Calculated properties

According to DFT (PBEsol), Sc,Ta-codoped polar orthorhombic Hf0.5Zr0.5O2 (Pca2₁) with 3.12% Sc and 3.12% Ta on the cation sites (stress-free, one quasi-random Hf15Zr15ScTaO64 cell, uniform polarization reversal with the polar and spacer layers swapping roles) (remark: the same calculation in r2SCAN+rVV10 missed its lab check; another path to the same state is lower; real films switch at far lower fields) has an intrinsic coercive field from the path's steepest slope (forward) of 15.5 MV/cm and an intrinsic coercive field from the path's steepest slope (backward) of 15.8 MV/cm.